First-principles data

Q: What does HSE06 give for LiLa2CuO2S2 (space group P-4m2)?
A: The theoretical max. energy gap near EF is 3.368 eV and the theoretical E_LUMO − E_HOMO is 3.368 eV.

Q: What does optB86b-vdW give for Ge2As2Te5 (space group P-3m1)?
A: The theoretical max. energy gap near EF is 0.274 eV and the theoretical E_LUMO − E_HOMO is 0.274 eV.